{"formula": "ordered Si0.5Ge0.5", "sg": "#45", "xc": "DFT-PBEsol", "remark": "doubtful: it includes the strain energy of another functional's geometry", "mixing energy relative to Si and Ge in the Ia-3 structure [meV atom⁻¹]": 21.15}